Simulation summary

According to B2GP-PLYP-D3(BJ)//ωB97X-D3(BJ), the gas-phase electron-impact dissociative ionization PH2F + e⁻ → H⁺ + PHF + 2e⁻ (remark: not checked against measurements) has a 0 K thermochemical limit for the reaction of 16.79 eV.

According to PBE0-D3(BJ)//ωB97X-D3(BJ), the gas-phase dissociative electron attachment e⁻ + Ge(iPr)Cl3 → Ge(iPr)Cl2 + Cl⁻ (remark: not checked against measurements) has a 0 K thermochemical limit for the reaction of 0.43 eV.

At the B2GP-PLYP-D3(BJ)//ωB97X-D3(BJ) level, the gas-phase DEA reaction HfH2F + e⁻ → HfH2⁻ + F (remark: not checked against measurements; a structure keeps a stray imaginary mode; spin-contaminated) shows a 0 K thermochemical limit for the reaction of 6.64 eV.

According to CCSD(T)//ωB97X-D3(BJ), the gas-phase ion-pair formation e⁻ + HBr → Br⁻ + H⁺ + e⁻ (remark: not checked against measurements) has a 0 K thermochemical limit for the reaction of 14.01 eV.

According to ωB97M-V//ωB97X-D3(BJ), H⁻ production by DEA to gas-phase CHClBrI with CClBrI as the neutral fragment (remark: not checked against measurements) has a 0 K thermochemical limit for the reaction of 3.17 eV.

At the PBE0-D3(BJ)//ωB97X-D3(BJ) level, the gas-phase dissociative ionization e⁻ + Mo(NtBu)F → Mo(NtBu)⁺ + F + 2 e⁻ (remark: not checked against measurements) shows a 0 K thermochemical limit for the reaction of 12.03 eV.

At the r2SCAN-D4//ωB97X-D3(BJ) level, the gas-phase dissociative ionization e⁻ + SiCl3(dmae) → SiCl3 + dmae⁺ (rearranged) + 2 e⁻ (dmae: 2-dimethylaminoethoxo) (remark: not checked against measurements) shows a 0 K thermochemical limit for the reaction of 9.74 eV.

At the CCSD(T)//ωB97X-D3(BJ) level, the CHF2⁺ + Cl + 2e⁻ channel in electron ionization of gaseous CHF2Cl shows a 0 K thermochemical limit for the reaction of 12.32 eV.

At the PBE0-D3(BJ)//ωB97X-D3(BJ) level, the gas-phase dissociative electron attachment e⁻ + ZrCl3(NHtBu) → ZrCl3 + NHtBu⁻ (remark: not checked against measurements) shows a 0 K thermochemical limit for the reaction of 3.47 eV.

According to B2GP-PLYP-D3(BJ)//ωB97X-D3(BJ), the gas-phase dissociative ionization e⁻ + GaCl(NMe2)2 → Ga(NMe2)2⁺ + Cl + 2 e⁻ (remark: not checked against measurements) has a 0 K thermochemical limit for the reaction of 10.68 eV.

At the r2SCAN-D4//ωB97X-D3(BJ) level, the gas-phase dissociative ionization e⁻ + GaMe(NH2) → Ga(NH2)⁺ + CH3 + 2 e⁻ (remark: not checked against measurements) shows a 0 K thermochemical limit for the reaction of 9.63 eV.

According to ωB97M-V//ωB97X-D3(BJ), the gas-phase dissociative ionization e⁻ + HfCl3(NEt2) → HfCl3⁺ + NEt2 + 2 e⁻ (remark: not checked against measurements) has a 0 K thermochemical limit for the reaction of 12.00 eV.

At the CCSD(T)//ωB97X-D3(BJ) level, the dipolar dissociation (DD) channel e⁻ + As(NH2)2 → [NH2]⁻ + [As(NH2)]⁺ + e⁻ (gas phase) (remark: not checked against measurements) shows a 0 K thermochemical limit for the reaction of 9.57 eV.

According to B2GP-PLYP-D3(BJ)//ωB97X-D3(BJ), the gas-phase dissociative ionization e⁻ + GeCl2(NMe2) → GeCl2⁺ + NMe2 + 2 e⁻ (remark: not checked against measurements) has a 0 K thermochemical limit for the reaction of 11.40 eV.

At the ωB97M-V//ωB97X-D3(BJ) level, the gas-phase dissociative electron attachment e⁻ + MoOCl(NMe2) → MoCl(NMe2) + O⁻ (remark: not checked against measurements; a ground state's spin is unsure) shows a 0 K thermochemical limit for the reaction of 4.97 eV.

According to PBE0-D3(BJ)//ωB97X-D3(BJ), the gas-phase ion-pair formation e⁻ + CoI(CO) → Co(CO)⁺ + I⁻ + e⁻ (remark: not checked against measurements) has a 0 K thermochemical limit for the reaction of 7.41 eV.

According to B2GP-PLYP-D3(BJ)//ωB97X-D3(BJ), the gas-phase dissociative ionization e⁻ + AlH3(NCMe) → AlH3⁺ + MeCN + 2 e⁻ (NCMe: acetonitrile) (remark: not checked against measurements) has a 0 K thermochemical limit for the reaction of 11.20 eV.

According to CCSD(T)//ωB97X-D3(BJ), the gas-phase dissociative ionization e⁻ + AlH2(SiMe3) → AlH(SiMe3) + H⁺ + 2 e⁻ (remark: not checked against measurements) has a 0 K thermochemical limit for the reaction of 17.09 eV.

At the B2GP-PLYP-D3(BJ)//ωB97X-D3(BJ) level, the ionizing collision of an electron with a free MnO molecule yielding Mn + O⁺ + 2e (remark: not checked against measurements) shows a 0 K thermochemical limit for the reaction of 16.87 eV.

At the PBE0-D3(BJ)//ωB97X-D3(BJ) level, the gas-phase dissociative electron attachment e⁻ + BMeEt → BEt + CH3⁻ (remark: not checked against measurements) shows a 0 K thermochemical limit for the reaction of 3.58 eV.

According to r2SCAN-D4//ωB97X-D3(BJ), the gas-phase dissociative ionization e⁻ + CoH2F → CoHF + H⁺ + 2 e⁻ (remark: not checked against measurements; a ground state's spin is unsure; a species has a lower, rearranged form) has a 0 K thermochemical limit for the reaction of 14.70 eV.

At the B2GP-PLYP-D3(BJ)//ωB97X-D3(BJ) level, the gas-phase ion-pair formation e⁻ + Si(OMe)3(OAc) → Si(OMe)3⁺ + OAc⁻ + e⁻ (remark: not checked against measurements) shows a 0 K thermochemical limit for the reaction of 8.19 eV.

At the CCSD(T)//ωB97X-D3(BJ) level, dissociative electron attachment to gas-phase ZrCl2(NH2)2 producing ZrCl2(NH2)⁻ and NH2 (remark: not checked against measurements) shows a 0 K thermochemical limit for the reaction of 3.23 eV.

At the CCSD(T)//ωB97X-D3(BJ) level, the gas-phase dissociative electron attachment e⁻ + CF3COMe → CF3C(O)CH2 + H⁻ (parent molecule: 1,1,1-trifluoroacetone) (remark: not checked against measurements) shows a 0 K thermochemical limit for the reaction of 3.38 eV.

According to B2GP-PLYP-D3(BJ)//ωB97X-D3(BJ), dissociative electron ionisation of an isolated HfCl(NH2)3 molecule into HfCl(NH2)2⁺, neutral NH2 and 2 outgoing electrons (remark: not checked against measurements) has a 0 K thermochemical limit for the reaction of 11.06 eV.

According to PBE0-D3(BJ)//ωB97X-D3(BJ), the gas-phase dissociative ionization e⁻ + Ni(MeCp)(OH) → Ni(OH) + MeCp⁺ + 2 e⁻ (remark: not checked against measurements; a ground state's spin is unsure) has a 0 K thermochemical limit for the reaction of 11.32 eV.

According to B2GP-PLYP-D3(BJ)//ωB97X-D3(BJ), the HfF⁺ + H + 2e⁻ channel in electron ionization of gaseous HfHF (remark: not checked against measurements) has a 0 K thermochemical limit for the reaction of 9.69 eV.

According to B2GP-PLYP-D3(BJ)//ωB97X-D3(BJ), the gas-phase dissociative electron attachment e⁻ + SbMe2(SMe) → SbMe2⁻ + SMe (remark: not checked against measurements) has a 0 K thermochemical limit for the reaction of 1.73 eV.

According to r2SCAN-D4//ωB97X-D3(BJ), the gas-phase ion-pair formation e⁻ + SnCl4(PMe3) → SnCl3(PMe3)⁺ + Cl⁻ + e⁻ (remark: not checked against measurements) has a 0 K thermochemical limit for the reaction of 6.08 eV.

At the CCSD(T)//ωB97X-D3(BJ) level, the gas-phase electron-impact dissociative ionization SiH3(NH2) + e⁻ → H⁺ + SiH2(NH2) + 2e⁻ (remark: not checked against measurements) shows a 0 K thermochemical limit for the reaction of 17.46 eV.

According to B2GP-PLYP-D3(BJ)//ωB97X-D3(BJ), the gas-phase ion-pair formation e⁻ + Ir(hfac)(C2H4) → Ir(hfac)⁻ + C2H4⁺ + e⁻ (hfac: hexafluoroacetylacetonato) (remark: not checked against measurements) has a 0 K thermochemical limit for the reaction of 11.36 eV.

According to ωB97M-V//ωB97X-D3(BJ), the SnCl2⁺ + H + 2e⁻ channel in electron ionization of gaseous SnHCl2 (remark: not checked against measurements) has a 0 K thermochemical limit for the reaction of 10.99 eV.